We ran RPBE//r²SCAN+rVV10 on the removal of one surface atom as H2O(g) on α-Al<sub>2</sub>O<sub>3</sub> (0001), hydroxylated to 15.3 bridging OH per nm², with 2.9 HF adsorbed per nm² (surface area of 1.37 nm² per cell) (remark: not checked against measurements; a rebuilt layer, which a real surface needn't reach; an upper bound) and found that its E<sub>rem</sub>, lowest value among the sites found, any ligands sourced from the surface is 0.27 eV. We ran LAK on r²SCAN geometries on a Ga atom (bonded to 4 O; 3.49 Å from the defect) at an O vacancy (charge 0; the missing O was bonded to 2 In, 1 Ga and 1 Zn; nearest metals Zn at 1.8 Å, In at 1.9 Å, In at 2.7 Å, Ga at 3.3 Å and Ga at 3.5 Å) in amorphous InGaZnO4 (cooled at 270 K/ps) (remark: such values missed their lab check; a learned potential made the glass; includes a lasting rearrangement of the glass) and found that its ⁷¹Ga quadrupolar coupling constant C_Q is 21.6 MHz. When the gas-phase dissociative electron attachment e⁻ + Co(SiH3) → Co + SiH3⁻ is calculated with B2GP-PLYP-D3(BJ)//ωB97X-D3(BJ) (remark: not checked against measurements), the thermodynamic threshold energy at 0 K is 1.26 eV. We ran HSE06 on r²SCAN geometries on a Zn atom (bonded to 4 O at 1.94 to 2.10 Å) in amorphous multicomponent oxide with In, Ga and Zn cations in a mole ratio of 1:1:2 (quenched structure 6, no defects) (remark: such values missed their lab check; a learned potential made the glass; the sign means little, as η is near 1) and found that its ⁶⁷Zn quadrupolar coupling constant C_Q is -17.9 MHz.